{"formula": "Pb at the fcc Cu Σ9 (221)[1-10] symmetric tilt GB", "case": "area per solute atom of 0.77 nm²", "xc": "RPBE", "remark": "the same calculation in r2SCAN missed its lab check", "ΔE_seg for the most stable segregation site, bulk Cu substitutional reference (negative = attractive) [eV]": -0.48}
{"formula": "Zr segregant at the Ta-terminated Cu(111)/WC-type TaN(0001) coincidence interface", "case": "solute in place of Cu, 1.1 Å away from the interface plane, areal density one solute per 0.66 nm², 4:3 cell matching, rotation angle 30°, TaN in-plane strains of -0.6% and -0.6%", "xc": "DFT (r2SCAN)", "remark": "not checked against measurements; an idealized interface, with no sites tried inside the TaN", "ΔE_seg (bulk Cu substitutional reference, negative = exothermic segregation) [eV]": 0.25}